Task: estimate the HSE06-D3(BJ)//r2SCAN+rVV10 result for the reaction In(CH3)2* → InCH3* + CH3* (decomposition of an adsorbed fragment; the group's CH3 moves to a surface Al atom that is three or more bonds from its site, and its In atom bonds to a surface N atom that is two bonds from its site) at two bonded surface atoms (Al-H and N-In(CH3)2) on (10$\bar{1}$0)-oriented AlN surface, otherwise free of adsorbates (1.23 nm² cell) (remark: not checked against measurements).
Answer: reaction energy -0.28 eV and reaction energy (to the product, at the best site found) -0.44 eV

Task: estimate the HSE06-D3(BJ)//r2SCAN+rVV10 result for a neutral Te atom on Ge's site in adsorbate-free Ge(001)-(2×1) (1.28 nm² cell) (remark: r2SCAN+rVV10 missed its lab check; may include the trapping of the dopant's carrier).
Answer: segregation energy from the ninth atomic layer to the second atomic layer (negative if favourable) -1.85 eV and segregation energy from the ninth atomic layer to the third atomic layer (under a dimer row) (negative if favourable) -1.21 eV

Q: What does HSE06 ΔSCF on r2SCAN geometries give for the vacancy-F pair ($\mathrm{Vac_{Si}}$–$\mathrm{F_{C}}$) in 4H-CSi (space group P6$_{3}$mc, #186) (4H polytype, charge -3, on the Si site with 4 C at 1.88 to 1.89 Å and the C site with 4 Si at 1.88 to 1.90 Å, atom: C with 3 Si at 1.77 Å, 2.1 Å from the defect) (remark: such values missed their lab check)?
A: The core-level C 1s binding-energy shift (relative to the same site in the perfect crystal) is -3.15 eV and the core-level C 1s binding-energy shift (relative to the mean over C's sites in the perfect crystal) is -3.18 eV.

Task: estimate the transition-state theory on r2SCAN+rVV10 result for one N2 molecule in non-crystalline SnO$_{2}$ (at one cell's bottleneck, centred 1.64 Å from the nearest atom of the undisturbed glass, closest contact N to O 2.26 Å) (remark: not checked against measurements; a learned potential made the glass; for the intact gas, which may also react with the glass; what the saddle joins is unconfirmed; the top is approximate, as no saddle converged; uncertain by an order of magnitude or more; a real film may be far more permeable).
Answer: log10 of the permeability in mol/(m s Pa) (that cell's, dilute gas, 25 °C) -77.3, log10 of the permeability in mol/(m s Pa) (that cell's, dilute gas, 200 °C) -54.5 and log10 of the permeability in mol/(m s Pa) (that cell's, dilute gas, 400 °C) -43.0

Task: estimate the TASK result for carbon substituting for oxygen together with added hydrogen near the amorphous SiO$_{2}$/amorphous InGaZnO$_{4}$ interface (1.7 Å into the amorphous InGaZnO4 from interface 1) (remark: one site in one model; a metastable level in HSE06; the passivant doesn't stay bonded at the defect; a nearby site is lower; a lower state of another sort isn't counted; includes a wider rearrangement of the stack; an unsure charge correction; its depth differs with its charge; the same calculation in HSE06 missed its lab check).
Answer: transition level above valence band of amorphous InGaZnO4 (+7/+5) 1.66 eV

Task: estimate the r2SCAN with semicore states result for an O atom (bonded to 3 Ga at 1.84 to 1.95 Å) (the higher in coupling of 2 such) in amorphous Ga-Zn oxide (Ga:Zn = 2:1) (defect-free, quenched sample 4) (remark: such values missed their lab check; a learned potential made the glass).
Answer: quadrupole coupling C_Q of ¹⁷O 6.21 MHz

Q: What does PBEsol on HSE06 geometries give for N on O's site next to a vacancy of Mg in MgO (space group Fm-3m) (charge +1, spin 1, about Cs symmetry)?
A: The net spin on all the Mg atoms is 0.09 electrons, the net spin on all the N atoms is 1.28 electrons and the net spin on all the O atoms is 0.62 electrons.

Task: estimate the r2SCAN on r2SCAN+rVV10 geometries result for an unsupported 8-cation-layer Hf$_{0.5}$Zr$_{0.5}$O$_{2}$ (011) slab cleaved from the centrosymmetric orthorhombic Pbcn phase (indexed on a 4.9 × 5.7 × 5.2 Å cell, Hf and Zr in alternate planes, with 2 H2O taken up on each face per 38 Å² cell) (remark: not checked against measurements; it may have no barrier to the lower form; only metastable).
Answer: energy relative to the bulk monoclinic (P21/c) phase and free H2O at 0 K 210.8 meV per cation

Q: What does HSE06 on r2SCAN+rVV10 geometries give for polar orthorhombic (Pca21) HfO2 with Gd on 12.5% of the cation sites and compensating vacancies on 3.12% of the O sites (clamped to the polar phase's (001) plane at 0% biaxial strain, in its own lowest orientation, one quasi-random Hf28Gd4O62 cell) (remark: not checked against measurements; 4f levels left out)?
A: The highest filled level relative to the polar Pca21 film's (aligned at the anions) is 0.00 eV and the lowest empty level relative to the polar Pca21 film's (aligned at the anions) is 0.00 eV.

Q: What does LAK on r2SCAN geometries give for an In atom (bonded to 5 O and 1 H; to 5 O without the defect; 1.95 Å from the defect) at interstitial H (charge -1; as H on metal; nearest metals Ga at 1.9 Å, In at 1.9 Å, Ga at 3.0 Å, Ga at 3.2 Å and Ga at 3.3 Å) in amorphous 2:3:1 indium-gallium-zinc oxide (remark: such values missed their lab check, which had only other elements; a learned potential made the glass; usually not the lowest form at this charge)?
A: The quadrupole coupling C_Q of ¹¹⁵In is 211 MHz.

Q: What does binary-encounter-Bethe (BEB) theory on G0W0 levels//ωB97X-D3(BJ) give for gaseous HfMe4 (name: tetramethylhafnium) (remark: not checked against measurements)?
A: The peak total electron-impact ionization cross section is 18.8 Å² and the electron energy at the peak of the ionization cross section is 68 eV.

Task: estimate the optB86b-vdW on r2SCAN geometries result for Cd incorporated on the N sublattice ($\mathrm{Cd_{N}}$) in cubic NZr (space group Fm$\bar{3}$m, #225) (rich limits set by the pure elements or spontaneous vacancies, ignoring other compounds) (remark: not checked against measurements).
Answer: solution energy (Zr-rich, Cd from bulk Cd) 6.04 eV and solution energy (N-rich, Cd from bulk Cd) 8.86 eV

Task: estimate the PBEsol on r2SCAN geometries result for Rh incorporated on the N sublattice ($\mathrm{Rh_{N}}$) in tetragonal N$_{5}$Ta$_{4}$ (space group I4/m, #87) (the lowest of the inequivalent sites) (remark: not checked against measurements).
Answer: solution energy (against bulk Rh and N2) 3.40 eV

Q: What does r2SCAN ΔSCF on r2SCAN+rVV10 geometries give for an Al atom (in C4H10AlO3; bonded to O and C, and to 2 O of the surface) of the adsorbed product of the step O-AlEt2* + O3 → O-AlEt(OOOEt)* (earlier: AlEt3 monomer binds at O-H and loses Et as C2H6) on hydroxylated α-cristobalite SiO$_{2}$(101) (single silanols, 4.9 OH/nm²) (coverage 0.61 per nm²) (remark: its lab check passed, but had no case like this; its calibration, in a metal, may not carry over; the product may have lower forms)?
A: The core-level Al 2p3/2 binding energy (from the vacuum level of the adsorbate-free surface, calibrated to one measured line) is 79.43 eV.

Task: estimate the binary-encounter-Bethe (BEB) theory on G0W0 levels//ωB97X-D3(BJ) result for gaseous MgMe2 (name: dimethylmagnesium) (remark: not checked against measurements).
Answer: electron-impact ionization rate coefficient (Maxwellian electrons, kT = 2 eV) 4.5e-16 m³/s, electron-impact ionization rate coefficient (Maxwellian electrons, kT = 3 eV) 3.2e-15 m³/s, electron-impact ionization rate coefficient (Maxwellian electrons, kT = 5 eV) 1.8e-14 m³/s and electron-impact ionization rate coefficient (Maxwellian electrons, kT = 10 eV) 8.3e-14 m³/s

Task: estimate the r2SCAN+rVV10 result for a short-circuited TiN(001)/KNbO$_{3}$(001)/TiN(001) heterostructure with KNbO$_{3}$ in the tetragonal P4mm phase (16 cation planes thick, ending in NbO2 below and KO above, rock-salt TiN strained to fit the film, started as one domain, polarized toward the top interface, polarity named as it started, planes counted from the interface that the polarization points away from) (remark: not checked against measurements; the electrode is strained by up to 6.0%; the film split into two opposed domains, so its polarization and field are only means).
Answer: out-of-plane polar cation-anion offset in cation plane 1 0.21 Å, out-of-plane polar cation-anion offset in cation plane 2 0.12 Å, out-of-plane polar cation-anion offset in cation plane 3 0.16 Å, out-of-plane polar cation-anion offset in cation plane 4 0.09 Å, out-of-plane polar cation-anion offset in cation plane 5 0.12 Å and out-of-plane polar cation-anion offset in cation plane 6 0.07 Å

Q: What does r2SCAN+rVV10 give for the band of the skeletal bend at CH bonded to two C and two Ta (mixed with the symmetric Ta-C stretch of CH bonded to two C and two Ta; the lower in wavenumber of 2 such; 2 modes per cell) at the reacting site after the step RuCp2 → Ru(C5H5)* + C5H5* on pristine Ta(110) (1.2 nm² cell) (remark: such values missed their lab check in r2SCAN+rVV10; the product may have lower forms)?
A: The harmonic wavenumber of the band's lowest mode is 526 cm-1 and the harmonic wavenumber of the band's highest mode is 542 cm-1.

Task: estimate the r2SCAN on r2SCAN+rVV10 geometries result for a Ru atom (bonded to 3 Ta of the surface) of reacted RuO4 (split into Ru (on Ta) and 4 × O (on Ta)) on bare θ-TaN(0001), ending in Ta (coverage 1.12 per nm²) (remark: the surface is metastable, as it has a lower form; other products may be lower).
Answer: Bader charge of Ru (ground state) -0.98 e, Bader charge of Ru (with the core hole, counting its charge) -1.02 e and adsorbate's gain of Bader electrons with the core hole (which overstates the charge transfer) 1.04

Q: What does optB88-vdW//rev-vdW-DF2 give for CH$_{3}$NC(CH$_{3}$)NCH$_{2}$ adsorbed on the Al/Ru-terminated RuAl(110) surface (remark: the same calculation in rev-vdW-DF2 missed its lab check on binding energies)?
A: The harmonic free energy of adsorption at 10 Pa (200 °C) is -1.57 eV, the harmonic free energy of adsorption at 10 Pa (300 °C) is -1.27 eV and the harmonic free energy of adsorption at 10 Pa (400 °C) is -0.97 eV.

Q: What does transition-state theory on PBEsol give for a single Mg adatom at a close-packed step of Rh(100) (remark: the same calculation in r2SCAN+rVV10 missed its lab check on barriers)?
A: The rate per path of descending the step by a hop (25 °C) is 0.0017 s⁻¹, the rate per path of descending the step by a hop (100 °C) is 2.2 s⁻¹, the rate per path of descending the step by a hop (250 °C) is 8000 s⁻¹ and the rate per path of descending the step by a hop (400 °C) is 740000 s⁻¹.

Q: What does DFT-PBEsol give for Mn at the coincidence interface of Ru(0001) with Ti(0001) (one solute atom per 1.01 nm², matched at 16:13 surface cells, rotated by 13.9°, Ti strained by 2.2% and 2.2%) (remark: not checked against measurements; an idealized interface, with no sites tried inside the Ti)?
A: The segregation energy from a substitutional site in bulk Ru (negative if bound) (most stable site) is -0.04 eV.

Task: estimate the DFT-HSE06 result for the vacancy-Mg pair ($\mathrm{Vac_{O}}$–$\mathrm{Mg_{Al}}$) in rhombohedral AlLaO$_{3}$ (in its lowest form at each charge) (remark: rough, as the host's stress is far from linear; not checked against measurements).
Answer: change in formation energy at a hydrostatic volume change of -1.5% (charge +1, Fermi level at the valence band top) 88 meV, change in formation energy at a hydrostatic volume change of +1.5% (charge +1, Fermi level at the valence band top) -94 meV, change in formation energy at +2% biaxial strain in the (001) plane (charge +1, Fermi level at the valence band top) -155 meV, change in formation energy at -1% strain under uniaxial stress along [100] in the most favourable orientation (charge +1, Fermi level at the valence band top) 86 meV and change in formation energy at +1% strain under uniaxial stress along [100] in the most favourable orientation (charge +1, Fermi level at the valence band top) 4 meV

Q: What does DFT-r2SCAN give for an In atom (bonded to 6 O; to 5 O without the defect; 3.79 Å from the defect) at an O vacancy holding two H (charge +2; as one H on metal and a hydroxyl; the missing O was bonded to 4 In; nearest metals In at 2.2 Å, In at 2.2 Å, In at 2.2 Å, In at 2.7 Å and In at 3.8 Å) in amorphous oxide of In and Ga in the atomic ratio 3:1 (remark: not checked against measurements; a learned potential made the glass; without the cell's charged background, about 0.2 eV higher per unit of positive charge; with the core hole its sign may differ)?
A: The initial-state In 1s binding-energy shift (relative to its element's mean in the defect-free film) is 0.36 eV and the initial-state In 1s binding-energy shift (relative to the same atom without the defect) is -0.03 eV.

Q: What does RPBE ΔSCF on r2SCAN+rVV10 geometries give for an O atom (in HO2; bonded to H and O, and to Ti of the surface; donating an H bond to N) of reacted O3 (split into HO2 (with H from the slab, on Ti) and O (on Ti)) on NH-terminated TiN(111) (1 ML of NH on the sites of the next N layer) (coverage 1.08 per nm²) (remark: not checked against measurements; an idealized termination; other products may be lower)?
A: The core-level O 1s binding-energy shift (relative to O bonded to O in gaseous O3, after adding the adsorbate-free surface's work function) is -6.64 eV.